First-principles data

With HSE06 hybrid DFT, we obtain for an O vacancy in hexagonal La2O3 (P-3m1) (charge -1, spin 1/2, on the O site with 6 La at a mean 2.73 Å, about C3v symmetry, nucleus: La with 7 O at 2.31 to 2.75 Å, 3.98 Å from the atom with the most spin, mean of 3 alike) (remark: hardly checked against measurements for such a metal; this charge is never the stable one; the defect's images may have set the spin's place; the orbital term is left out, and may be large; the isotropic part lacks core polarization) a lanthanum-139 principal hyperfine constant closest to zero of 13.5 MHz, an intermediate-magnitude principal value of the ¹³⁹La hyperfine tensor of 13.9 MHz and a principal ¹³⁹La hyperfine coupling of largest magnitude of 14.6 MHz.